## SiGe (F-43m) with a substitutional vanadium concentration of 1.5×10²¹ cm⁻³ (6.25% of the germanium sublattice), ordered alloy, periodically repeated neutral dopants, lattice constants fixed at the undoped r2SCAN values, no SOC
TASK on r2SCAN geometries results
remark: not checked against measurements
shift of the valence band edge on doping (aligned at the host's cores): -0.138 eV
spectral weight kept by the valence band edge: 73 %
share of the valence band edge on V: 18 %
spin splitting of the valence band edge (minority minus majority): 0.417 eV

## H₂* + F* → HF* + H* on Rh(111) predosed to 11.9 F per nm², lateral cell area: 1.01 nm²
optB88-vdW//rev-vdW-DF2 results
remark: the same calculation in rev-vdW-DF2 missed its lab check on clean surfaces' barriers
activation barrier from the separately adsorbed reactants: 0.23 eV